| Compound | Symmetry | System | Theory | Remark | Result |
|---|---|---|---|---|---|
| Si₃N₄ (amorphous, surface F: 4.3 nm⁻², surface NH: 4.3 nm⁻²) | - | etch step (*N)2SiF2 + H(g) → (*N)SiF2• + *NH (H• breaking the Si-N back bond, from the N side; once the site has reacted with 1 HF), at a site with one Si that starts bonded to F at 1.58, F at 1.58, N at 1.72 and N at 1.74 Å, whose 1.74 Å bond breaks, 1.16 nm² cell | rev-vdW-DF2//r2SCAN+rVV10 | r2SCAN+rVV10 missed its lab check on barriers; a lower path may exist; its edge-sharing tetrahedra may be unusually reactive; one patch of a glass that a learned potential made; one site of one small amorphous model; semilocal DFT tends to lower or remove radicals' barriers; the surface is metastable, as it has a lower form | activation barrier relative to the adsorbed reactants 1.03 eV; barrier height relative to the separated reactants 0.90 eV; backward barrier 1.41 eV; overall Ea (max. rise from any state to a later state) 1.03 eV |
| 3C-SiC | - | I substituting for C, charge +1, no free-carrier scattering | r2SCAN + T-matrix and Boltzmann transport | this method missed its lab check on dopants that give free carriers; the defect's scattering is probably a little low; may not be converged in the phonon mesh; rough, as it's largely extrapolated to long waves | lattice thermal conductivity at 300 K for a defect concentration of 1 × 10²¹ cm⁻³ 53.7 W/(m·K) |
| HfO₂(1̄11) (monoclinic, hydroxylated, 2.3 terminal OH nm⁻² + 2.3 bridging OH nm⁻²) | - | O atom (bonded to C and Ti, and to Hf of the surface; one of 3 alike) of intact adsorbed Ti(OMe)4, coverage 0.76 per nm² | r2SCAN ΔSCF on r2SCAN+rVV10 geometries | its lab check passed, but had no case like this; a bond of the surface opens | binding energy Eb of the oxygen 1s level with respect to the vacuum level of the surface without adsorbates (calibrated to one measured line) 537.39 eV; O 1s BE shift from the substrate signal 2.18 eV; initial-state contribution to the O 1s core-level shift relative to the substrate peak 1.58 eV; final-state contribution to the O 1s core-level shift relative to the substrate peak 0.60 eV |
| gas-phase formation of Ti(SiCl₃)Cl₃ and CH₄ from Ti(CH₃)Cl₃ and SiHCl₃ by silylation | - | - | r2SCAN-D4//ωB97X-D3(BJ) | not checked against measurements | reaction enthalpy ΔHr (298 K) -0.2 kJ mol⁻¹ |
| otherwise H-covered Si(110) | - | band of the Si-H stretch of SiH bonded to three Si (2 modes per cell) beside the reacting site before the step BH3(g) → BH2* + H* (at two bonded surface atoms (bare Si and bare Si)), 1.3 nm² cell | r2SCAN+rVV10 | - | lowest harmonic frequency in the band 2132 1/cm; ω_harm (highest mode of the band) 2141 1/cm |
| ordered Mg₀.₇₅Cd₀.₂₅Te | P4̄3m | Sn substituting for Mg, an ordered alloy | r2SCAN+rVV10 with HSE06 band edges | such peaks were too low in GaN | peak photon energy emitted if electron capture by the +1 charge state is radiative 1.05 eV |
| bare CoSi2(111), ending in a Si-Co-Si trilayer | - | ordered monolayer of the carboxylic acid C5H10O2 (R-COOH → RCOO* + ½ H2, R = butyl), 4.1 molecules per nm², 2 per cell | rev-vdW-DF2 | not checked against measurements | ΔE_rxn per molecule (vs uncoated surface + gas, negative if favourable) -1.53 eV; area-normalized reaction energy with respect to the uncoated substrate and the vapor (negative values favorable) -6.3 eV/nm²; WF of the uncoated surface 5.30 eV |
| Zr | P6₃/mmc | K diffusion via vacancies, on Zr's site, paired with a vacancy of Zr | r2SCAN meta-GGA | not checked against measurements | migration barrier in all three dimensions 1.05 eV; peak energy of the highest impurity–vacancy exchange step, measured from the most strongly bound impurity–vacancy pair 1.05 eV; solute–vacancy binding enthalpy at 0 K (positive when the pair is bound) 0.68 eV |
| gas-phase insertion NbH3Cp2 + SiF2 → NbH2(SiHF2)Cp2 | - | - | PBE0-D3(BJ)//ωB97X-D3(BJ) | the same calculation in ωB97M-V missed its lab check on transition metals' reaction enthalpies | reaction enthalpy ΔHr (298 K) -221.4 kJ mol⁻¹ |
| reaction Ni(dmap)2* → Ni(CH3N(CH3)CH2C(CH3)O)(dmap)* + H* on Ni/Si-terminated NiSi(111) precovered with 3.9 I per nm² | - | 1.54 nm² cell, dmap: 1-dimethylamino-2-propoxide | r2SCAN+rVV10//rev-vdW-DF2 | the same calculation in rev-vdW-DF2 missed its lab check on clean surfaces' barriers; the saddle has no imaginary mode on a rigid slab; the clean surface was searched harder than the layer | ETS(covered) − ETS(clean), both relative to the gas phase 1.19 eV |
| Hf₀.₅Zr₀.₅O₂:Ba (Pca2₁, 3.12% cation-site substitution, 1.56% of O sites vacant for charge balance) | - | (001) film at 0% biaxial strain, one quasi-random Zr16Hf15BaO63 cell, uniform polarization reversal through the tetragonal structure | r2SCAN+rVV10 | not checked against measurements; the tetragonal structure is no minimum here, so the path may pass by others | polarisation switching barrier 69.1 meV per formula unit; energy offset of the reversed-polarization state from the starting state, without dopant migration 51.2 meV per formula unit; ferroelectric polarization Ps along c, half of the total reversal 2P_s 47.0 μC/cm² |
| a free-standing (001) film of 6 cation layers cut from monoclinic (P21/c) Hf0.5Zr0.5O2 | - | Hf and Zr in alternate planes, 2×1 cell, bare, doped with 1 Mg for Hf and 1 O vacancy per 53 Å² cell, dopants in the middle layers | r2SCAN on r2SCAN+rVV10 geometries | not checked against measurements | Mg solution energy with rocksalt MgO as source and monoclinic HfO₂ as sink 1.374 eV per Mg |
| NbN | P-6m2 | F trapped at a vacancy of N, F next to 6 Nb and 8 N, including the vacancy's formation, F taken from F2 gas, removed N referred to the pure element | RPBE on rescaled r2SCAN geometries | not checked against measurements | solution energy without ZPE correction 1.37 eV; heat of solution with the ZPE correction calculated in r2SCAN 1.41 eV |
| a-HfO₂-coated a-InGaZn₄O₇ | - | Ga atom (bonded to 4 O at 1.82 to 1.93 Å; 2.8 Å from the defect's centre; 0.8 Å into the amorphous InGaZn4O7 from the interface) at an O vacancy (charge +2; 0.6 Å into the amorphous InGaZn4O7 from the interface) in a stack | r2SCAN ΔSCF on HSE06 geometries | atoms' shifts narrowly missed their lab check; one small model of the interface; includes a wider rearrangement of the stack | core-level shift (CLS) of Ga 2p from its mean binding energy inside the pristine (defect-free) amorphous InGaZn₄O₇ -0.05 eV |
| amorphous indium gallium zinc oxide with an atomic ratio of In:Ga:Zn = 3:1:1 | - | O atom (bonded to 3 In and 1 Zn; 3.77 Å from the defect) at interstitial H (charge -1; as H on metal; nearest metals Zn at 1.6 Å, In at 1.9 Å, In at 3.0 Å, In at 3.4 Å and In at 3.5 Å) | r2SCAN meta-GGA | not checked against measurements; a learned potential made the glass; usually not the lowest form at this charge; without the cell's charged background, about 0.2 eV higher per unit of positive charge; with the core hole its sign may differ | O 1s BE shift (initial state only) vs. mean O BE of the defect-free film 0.24 eV; ΔEB(O 1s, initial state) with respect to the same site in the defect-free cell 0.02 eV |
| ZnO (wurtzite), Na content 16.7% and Y content 16.7% of cation sites | - | stress-free, one quasi-random Zn32Na8Y8O48 cell, lowest unconstrained path found for polarization reversal in 48 formula units | r2SCAN+rVV10 | - | transition-state cell volume normalised by the number of cation sites 25.61 Å³; c/a ratio at the transition state 1.422; calculated Eg (at the transition state) 1.54 eV |
| (101) surface of α-cristobalite SiO₂ with 4.9 Q³ silanols/nm² | - | gain peak (mostly the antisymmetric C-H stretch of CH3 bonded to N) in the infrared difference spectrum (after less before, reacting groups only, field normal to the surface, 20 cm-1 line width) of the step Hf-O-H* + SiH(NMe2)3 → Hf-O-SiH(NMe2)2* + HNMe2 (earlier: HfCl4 binds at O-H and loses Cl as HCl, then H2O replaces the grafted group's Cl with OH, releasing HCl (three times)), 1.6 nm² cell | r2SCAN+rVV10 | not checked against measurements; the product may have lower forms | IR intensity increase ΔI per cell, as one line of the same peak height 12 km/mol |
| gaseous SbCl2 | - | name: antimony dichloride | G0W0@ωB97X-D3(BJ)//ωB97X-D3(BJ) | not checked against measurements | negative of the energy of occupied level 7 relative to vacuum, counted from the highest, degenerate levels grouped 12.9 eV; negative of the energy of occupied level 8 relative to vacuum, counted from the highest, degenerate levels grouped 13.7 eV; negative of the energy of occupied level 9 relative to vacuum, counted from the highest, degenerate levels grouped 17.5 eV; negative of the energy of occupied level 10 relative to vacuum, counted from the highest, degenerate levels grouped 18.0 eV; negative of the energy of occupied level 11 relative to vacuum, counted from the highest, degenerate levels grouped 24.8 eV; negative of the energy of occupied level 12 relative to vacuum, counted from the highest, degenerate levels grouped 25.5 eV |
| interstitial O near the SiO₂/Si(110) interface | - | 3.2 Å into the amorphous SiO2 from interface 1, bonded to 2 Si at charge 0, bonded to 1 H + 1 Si at charge -2 | HSE06 hybrid DFT | one site in one model; one charge is only metastable; its rebonding leaves an atom further out short of a bond; this method missed its lab check; includes rebonding | vertical trap level ET − EV(Si) for charge -1 → 0 0.35 eV; lattice relaxation energy following the vertical -1 → 0 transition 1.46 eV; ΔQ between the relaxed geometries of charge states 0 and -1 9.7 amu^½ Å |
| hexagonal La₂O₃ | - | H interstitial next to a H interstitial, charge 0, C2h symmetry, local vibrational mode: the highest of 4, mainly a stretch of H-H | r2SCAN meta-GGA | - | Δω_harm (H → D at both defect H atoms) -1236.6 1/cm; ν(H)/ν(D) (harmonic, H → D at both defect H atoms) 1.414 |
| otherwise H-terminated diamond(001)-(2×1) surface | - | reaction SiH3* → SiH2* + H* (decomposition of an adsorbed fragment; the group's H moves to a surface C atom that is bonded to its site) at the two atoms of one dimer (C-SiH3 and bare C), 1.01 nm² cell | transition-state theory on r2SCAN+rVV10 | this method missed its lab check on barriers | log10 of the rate coefficient for crossing the barrier, in s⁻¹, at 700 °C 8.2; log10 of the rate coefficient for crossing the barrier, in s⁻¹, at 900 °C 9.0; log10 of the rate coefficient for crossing the barrier, in s⁻¹, at 1100 °C 9.6 |
| amorphous indium gallium oxide with an atomic In:Ga ratio of 1:2 | - | O atom (neighbours Ga at 1.84 Å (which has 5 O), Ga at 1.94 Å (5 O), Ga at 2.16 Å (4 O); 2.45 Å from the defect) at an O vacancy holding two H (charge 0; as two H on metals; the missing O was bonded to 3 Ga; nearest metals Ga at 1.9 Å, Ga at 2.3 Å, Ga at 2.7 Å, Ga at 3.0 Å and Ga at 3.3 Å) | r2SCAN meta-GGA | not checked against measurements; a learned potential made the glass; includes a lasting rearrangement of the glass; with the core hole its sign may differ | O 1s BE shift (initial state only) vs. mean O BE of the defect-free film -0.36 eV; ΔEB(O 1s, initial state) with respect to the same site in the defect-free cell -0.68 eV |
| diamond-cubic Ge | Fd-3m | Mn on Ge's site, neutral, 3 unpaired electrons | r2SCAN meta-GGA | - | Mn displacement from the ideal lattice site 0.03 angstrom |
| AlN(101̄0) with OH and H coadsorbed one per site on all first-layer Al and N atoms respectively | - | band of the O-H stretch of weakly hydrogen-bonded OH bonded to Al (one mode per cell) at the reacting site after the step O-H* + HfCl4 → O-HfCl3* + HCl, 0.9 nm² cell | HSE06-D3(BJ) | not checked against measurements; this method's intensities are noisy here, and weak ones by twofold or more; the product may have lower forms | per-cell infrared absorption intensity for light polarized normal to the surface 8.5 km/mol |